Simulation summary

otherwise H-terminated Si(001)-(2×1), reaction SnH3* → SnH* + H2(g) (elimination from an adsorbed fragment; the group's H leaves with one of its own H atoms) at the two atoms of one dimer (Si-SnH3 and Si-H), cell cross-section 2.36 nm² parallel to the surface
functional: r²SCAN+rVV10
remark: the surface rearranged as it relaxed
zero-point correction to the activation barrier: -0.08 eV
zero-point correction to the reaction energy (to the separated products): -0.10 eV